[PBEsol] inverse Heusler GaNiFe2, neutral point defect V_Fe (next to 4 Fe and 4 Ni), 32-atom cell, chemical potentials of the pure elements: E_f = 1.53 eV
[HSE06] ordered Ga0.75Al0.25N (space group #160), (11-20)-oriented surface, t_film = 6.3 Å: mean nearest-neighbour distance = 1.858 Å, vertical distance between the film's topmost and bottommost nuclei = 4.825 Å, closest atom–atom distance = 1.783 Å
[r2SCAN] BiCs2F6 (space group #225): average DOS within approximately ±0.2 eV of the Fermi level = 0.547 states/eV per atom
[HSE06] Al2SSe2 (space group #44), (0 1 0)-oriented surface, t_film = 11.3 Å: surface energy γ = 0.55 J m⁻²
[TM] FeCdGe2O6 (space group #15): net magnetic moment μ = 0.00 μ_B/atom
[vdW-DF3-opt1] Pd4SrSi2 (space group #136), neutral point defect B_i, 28 atoms per supercell: average DOS within approximately ±0.4 eV of the Fermi level = 0.447 states/eV per atom
[TASK] AlInO3 (space group #62): calculated direct band gap = 4.177 eV
[vdW-DF3-opt2] NiFe3Ti4 (space group #47), point defect Ta_Ti (next to 8 Fe), 1-in-16 replacement (remark: doubtful: it includes the strain energy of another functional's geometry): substitution energy E_sub = 0.55 eV
[r2SCAN] ZnCdMgO3 (space group #115), neutral point defect Zn_Mg, 48 atoms per supercell: mean radial displacement of the defect's first coordination shell (positive outward) = 0.009 Å, displacement d_max of the most displaced host atom = 0.015 Å
[HSE06] Sc2NO (space group #166): average DOS within approximately ±0.4 eV of the Fermi level = 0.213 states/eV per atom
[PBEsol] NdCo2As2 (space group I4/mmm): average DOS within approximately ±0.2 eV of the Fermi level = 1.877 states/eV per atom, spin polarization near E_F = 73.38 %, maximum atom-resolved spin moment = 3.050 Bohr magnetons
[vdW-DF3-opt2] Nb5In2 (space group C2/m), (001) surface, 14.7 Å film: average DOS within approximately ±0.2 eV of the Fermi level = 0.980 states/eV per atom
[PBEsol] ordered Mg0.5Hg0.5S (space group #166), point defect Sb_S, 1-in-14 replacement: substitution energy E_sub = 2.75 eV
[PET-OMAD-S (machine-learned potential)] HfCuTlS3 (space group #63): atomic volume = 20.4 Å³/atom
[PBEsol+DMFT] RuWV (space group #129), (1 0 0)-oriented surface, t_film = 7.6 Å: largest long-lived d-shell local moment in the paramagnetic state = 0.310 Bohr magnetons, largest equal-time local magnetic moment of any d shell = 1.894 Bohr magnetons, ratio of the quasiparticle effective mass to the band mass = 1.173
[SevenNet-0 (machine-learned potential)] GaAu2BaGe (space group #119): bulk modulus B_0 = 64 GPa
[r2SCAN] CuNi2Sb, film with its surfaces parallel to the (110) planes, around 10 Å in thickness: average DOS within approximately ±0.2 eV of the Fermi level = 0.579 states/eV per atom
[PBEsol] MnMo2Ti (space group #216), neutral point defect Ti_Mn, 32-atom cell, chemical potentials of the pure elements: E_f = 0.17 eV
[HSE06] Pt7Sn (space group Fm-3m), Ni substituting for Pt (next to 12 Pt), 1 in 28 (remark: doubtful): substitution energy E_sub = -0.70 eV
[SOGGA] Ag4Y3Ca (space group #123), neutral point defect C_i, 32-atom cell, chemical potentials of the pure elements (remark: doubtful: it includes the strain energy of another functional's geometry): E_f = 0.77 eV
[HISS] Zn4Sc5La, film with its surfaces parallel to the (101) planes, slab thickness of about 10 Å, indexed in the ordered cell, Sc atoms nearest the surface replaced with Hf: E_vac − E_F = 3.72 eV
[vdW-DF-cx] FeMgLiO3 (space group #5), neutral point defect V_Fe, 36 atoms per supercell (remark: doubtful: the moment doesn't fit the electron count, so bands are partly filled on this k-mesh): total magnetization of the cell = 0.958 Bohr magnetons, maximum atom-resolved spin moment = 3.788 Bohr magnetons
[vdW-DF3-opt1] WCo2Si3 (space group #115): calculated energy gap between occupied and unoccupied states = 0.091 eV
[r2SCAN] dihafnium nitride (Hf2N) (space group #58), (0 0 1)-oriented surface, t_film = 6.4 Å: mean nearest-neighbour distance = 2.133 Å, vertical distance between the film's topmost and bottommost nuclei = 4.658 Å, closest atom–atom distance = 2.042 Å
[optB88-vdW] ordered Hf2Sn0.5Ge0.5 (space group #124), point defect Al_Ge, dopant: Al, 25%: average DOS within approximately ±0.4 eV of the Fermi level = 0.523 states/eV per atom
[PET-MAD-S 1.6 (machine-learned potential)] HfCs2Cl4Br2 (space group #12), (1 0 0)-oriented surface, t_film = 19.1 Å: surface energy γ = 0.12 J m⁻²
[HSEsol] In6Rh5 (space group #71), (0 0 1)-oriented surface, t_film = 20.3 Å: E_vac − E_F = 4.55 eV
[PBEsol] PtFeNb14 (space group #123): average DOS within approximately ±0.4 eV of the Fermi level = 0.860 states/eV per atom
[LDA] Y2MgSe3 (space group #139), (1 0 0)-oriented surface, t_film = 7.9 Å (remark: doubtful: it includes the strain energy of another functional's geometry): surface energy γ = 1.15 J m⁻²
[PBEsol] TiGeO4 (space group #47), point defect Ga_Ti (site 1 of 2), 1-in-8 replacement: substitution energy E_sub = 5.43 eV
[PBEsol] MgCd6SeTe6 (space group R3m), Zn substituting for Cd (site 4 of 6), 16.7% Zn: calculated widest gap in the density of states around E_F = 0.668 eV, calculated energy gap between occupied and unoccupied states = 0.668 eV
[mTASK] La4MnOSe6 (space group P63mc), Hf substituting for La (site 1 of 2), 1 in 8: total magnetization of the cell = 9 Bohr magnetons, maximum atom-resolved spin moment = 4.557 Bohr magnetons